First-principles data

compound; case; theory; remark; shortest N-Rh distance [Å]; Bader charge of the N solute [e]; expansion normal to the boundary, relative to the clean one [Å]
N at the Σ3(111)[11̄0] symmetric tilt CTB of fcc Rh; interstitial solute, areal density 1.33 nm⁻²; r2SCAN meta-GGA; the solute's site lies off the boundary plane; 2.00; -0.91; 0.06